Computed values

formula & space group & system & method & result \\
\hline
cubic Li$_3$SbS$_4$ (lithium thioantimonate) & P$\bar{4}$3m & (001)-plane biaxial strain: +0.5% & SCAN+rVV10 & elastic strain energy 0.066 meV per atom; mean biaxial stress (tension positive) 0.253 GPa \\
BeZn2STeSe & C2, no. 5 & - & r2SCAN meta-GGA & unit-cell edge length a 5.543 Å; b 16.79 Å; c-axis lattice parameter 5.552 Å; crystallographic density D$_x$ 4.865 g cm⁻³; average nearest-neighbor distance 2.352 Å; lattice angle β of the conventional cell 90.42 deg \\
Mg2SnZnO4 & Pmm2 & - & r2SCAN+rVV10 & lowest q = 0 optical phonon frequency ν$_{opt}$ (minus sign if imaginary) 99.39 cm-1 \\
Hf2Nb2CN3 & P4/mmm & - & DFT (PBEsol) & formation enthalpy -1.37 eV atom⁻¹ \\